First-principles data

Q: What does PBEsol+D3(BJ) give for ordered Ga0.5Al0.5Sb (P-4m2, No. 115) (+2.4% equibiaxial strain in (001), other strain components zero) (remark: doubtful: the gap is so narrow that the bands may be inverted)?
A: The hole effective mass mh* harmonically averaged over directions is 0.072 mₑ.

Task: estimate the PBE+D3 result for alpha-LiFeO2-type InLiO2 (-1% isotropic strain within the (001) plane).
Answer: hole effective mass mh* harmonically averaged over directions 1.305 mₑ, elastic strain energy 1.622 meV per atom and average in-plane stress (tensile positive) -2.192 GPa

Q: What does PBE+D3(BJ) give for cubic AsB (F-43m, No. 216) (-3% isotropic strain within the (001) plane)?
A: The hole effective mass mh* harmonically averaged over directions is 0.230 mₑ, the elastic strain energy is 25.19 meV per atom and the average in-plane stress (tensile positive) is -10.38 GPa.

Q: What does DFT (PBE) give for cubic Rb2Se (+2.4% isotropic strain within the (001) plane) (remark: doubtful)?
A: The hole effective mass mh* harmonically averaged over directions is 2.592 mₑ.

Q: What does r2SCAN meta-GGA give for B2NP (P-4m2, No. 115)?
A: The hole effective mass mh* harmonically averaged over directions is 0.276 mₑ.

Task: estimate the DFT (PBE) result for GaN3ScY (P3m1, No. 156) (lattice fixed to that of ScInGaN3).
Answer: hole effective mass mh* harmonically averaged over directions 0.613 mₑ

Q: What does DFT-LDA give for Rb2NaRhF6 (Fm-3m) (on the lattice of K2NaRhF6)?
A: The hole effective mass mh* harmonically averaged over directions is 6.162 mₑ.

Q: What does DFT-LDA give for AlBN2 (Cm, No. 8)?
A: The hole effective mass mh* harmonically averaged over directions is 0.867 mₑ and the mixing energy relative to AlN and BN in the P63mc structure is 332.0 meV per atom.